DFT results

Calculations on hexagonal Ti$_{2}$AlC (0001) grown on B2 YAg (110), fit 3 with r2SCAN+rVV10 yield a work of separation W$_{sep}$ of 3.02 J/m2, a shortest interatomic distance across the interface of 2.70 angstrom and a ΔΦ (film relative to the substrate) of 1.38 eV.